Simulation summary

monoclinic Pb4Cd2Se3S3 in C2 by HISS → computed band gap 1.21 eV
CsRbCaF4 in I4mm by DFT (r2SCAN) → computed band gap 6.87 eV